Task: estimate the HSE06 result for Rb3K3OSe2 (space group Fmm2) (on the lattice of Rb3K3OTe2).
Answer: theoretical E_gap 1.8 eV

Task: estimate the SCAN0 result for Zr₂HfBa₃O₉ (space group P3̄m1) (under +2.25% shear between [0001] and [112̄0]).
Answer: theoretical E_gap 5.9 eV

Task: estimate the HSE06 result for Al₂Mn₃Fe (space group P4/mmm).
Answer: theoretical E_gap 0.0 eV

Task: estimate the r²SCAN result for W5Mo4 (space group I4/mmm) (-2% biaxial strain in the (100) plane).
Answer: theoretical E_gap 0.0 eV

Task: estimate the GLLB-SC result for pyrochlore Sc₂Si₂O₇ (external pressure of 2 GPa).
Answer: theoretical E_gap 6.9 eV

Q: What does HSE06 give for TaTlBa₂O₆ (space group Fm3̄m) (+1.6% uniaxial deformation along [001], cell otherwise fixed)?
A: The theoretical E_gap is 3.9 eV.

Q: What does HSE06 give for RbAgCdTe2 (space group I-4m2)?
A: The theoretical E_gap is 1.7 eV.

Task: estimate the HSE06 result for AlCuNiIr (space group F4̄3m).
Answer: theoretical E_gap 0.0 eV

Q: What does MS2 give for SnZrTe₄ (space group I4̄) (constrained to the TiSnTe₄ lattice)?
A: The theoretical E_gap is 0.4 eV.

Q: What does DD-RSH-CAM give for 6H-SiC (space group P6₃mc)?
A: The theoretical E_gap is 3.1 eV.
When SiC (P63mc) is measured, the band gap is 2.9 eV (6H).

Task: estimate the HSE06 result for CuBi3O6 (space group P2/m).
Answer: theoretical E_gap 1.4 eV

Q: What does HSE06 give for chalcopyrite SnBeAs₂ (space group I4̄2d)?
A: The theoretical E_gap is 1.4 eV.

Task: estimate the HSE06 result for ScSeO₃Cl (space group P2₁/m).
Answer: theoretical E_gap 5.6 eV

Q: What does WC give for BiLaO₄ (space group C2/c)?
A: The theoretical E_gap is 1.0 eV.

Q: What does HISS give for LiLa2CuO2S2 (space group P-4m2) (+1.6% biaxial strain in the (100) plane, other dimensions held)?
A: The theoretical E_gap is 3.7 eV.

Task: estimate the PBEsol result for Sc3AlN4 (space group Pm-3m) (+4.5% biaxial strain in the (001) plane).
Answer: theoretical E_gap 0.2 eV